Task: estimate the rev-vdW-DF2 result for MgCdPt4Ga2 in Cmmm (remark: doubtful: the cell and its end members may not have kept one structure).
Answer: ΔH_mix relative to MgPt2Ga (I4/mmm) and CdPt2Ga (I4/mmm) 4.947 meV per atom